| Compound | Symmetry | Theory | Result |
|---|---|---|---|
| Zn2GeO4 | I-42d | r2SCAN meta-GGA | median of the optical transition energies 10.18 eV |
| Y5BiSc2O12 | P1 | HSE06 hybrid DFT | median of the optical transition energies 9.366 eV |
| GeS2 | P4_2/nmc | DFT-LDA | median of the optical transition energies 5.339 eV |
| Cu2AlBS4 | C2 | r2SCAN meta-GGA | median of the optical transition energies 6.481 eV |
| ordered SrTe1.5Se1.5 | Cm | HSE06 hybrid DFT | median of the optical transition energies 3.914 eV; enthalpy of mixing ΔH_mix from the P-421m end members SrTe3 and SrSe3 -37.38 meV per atom |
| Mg2TeSO8 | P-4m2 | SCAN0 | median of the optical transition energies 14.52 eV |
| BaTiAs2O8 | P-3 | DFT (PBEsol) | median of the optical transition energies 7.372 eV |
| Ba3SiS2O3 | R3m | HSE06 hybrid DFT | median of the optical transition energies 8.752 eV |
| Na6S2O9 | I4/mmm | r2SCAN meta-GGA | median of the optical transition energies 12.62 eV |
| Rb2CdZnF6 | Fm-3m | r2SCAN-L | median of the optical transition energies 14.33 eV |
| Ta2Nb2SeS11 | Pm | r2SCAN+D3(BJ) | median of the optical transition energies 2.952 eV; enthalpy of mixing ΔH_mix from the Pm end members Ta4SeS11 and Nb4SeS11 -0.998 meV per atom |
| Lu2NbVO8 | I-4m2 | SCAN+rVV10 | median of the optical transition energies 8.159 eV |
| Sc2TaNbO8 | P2 | HSE06 hybrid DFT | median of the optical transition energies 9.027 eV |
| Te3SeO8 | Pm | evGW@r2SCAN | median of the optical transition energies 8.741 eV |
| TiSe2O6 | P2_1/c | HSE06 hybrid DFT | median of the optical transition energies 7.965 eV |
| SrBiCuS3 | Cmcm | DD-RSH-CAM | median of the optical transition energies 5.847 eV |